crystal & symmetry & system & method & remark & result \\
\hline
orthorhombic Bi$_2$CdBaNa$_2$ & Pmc2$_1$ & - & r2SCAN+rVV10 & - & computed band gap 0.00 eV \\
orthorhombic NiTmB$_2$ & Pnma & - & PBE & 4f levels left out & computed band gap 0.00 eV \\
AuThNTe & P4/nmm & - & r²SCAN & - & density 10.78 g/cm³; energy above competing phases 101 meV/atom; cohesive energy 5.31 eV/atom \\
monoclinic Li$_3$Ca$_4$C$_7$N$_5$ & Cm & - & r²SCAN & - & computed band gap 2.59 eV \\
monoclinic KI$_3$ & C2/m & - & PBE & - & density 2.56 g/cm³; cohesive energy 1.94 eV/atom \\
Rb5Lu(O2)4 & I222 & - & r²SCAN & - & density 3.97 g/cm³; energy above competing phases 121 meV/atom; cohesive energy 3.64 eV/atom \\
CsMnAs & P4/nmm & - & r2SCAN+rVV10 & - & density 5.16 g/cm³; energy above competing phases -134 meV/atom; cohesive energy 3.11 eV/atom \\
Li2Mg2Mn3As4 & I-42m & - & r2SCAN+rVV10 & - & largest atomic moment 4.21 μB; magnetisation 0.00 T; lead of parallel spins over the best other order -277 meV per magnetic atom \\
Pr2Fe3Co6Si9 & I4/mmm & - & PBEsol, under hydrostatic pressure & - & bulk modulus under hydrostatic pressure 178 GPa \\
rhombohedral CoSiB$_2$O$_6$ & R$\bar{3}$ & double counting: following, kelvin: 600 & PBEsol+DMFT at 600 K, paramagnetic & - & paramagnet's largest lasting local moment along one axis by DMFT 2.9 μB; largest instantaneous local moment along one axis by DMFT 2.91 μB \\
cubic SnIrTiLi & F$\bar{4}$3m & - & HSE06 & - & computed least direct gap 2.17 eV \\
hexagonal Mn$_3$Ti$_2$Si & P6$_3$/mmc & no spin & r²SCAN & - & energy of formation -0.30 eV/atom \\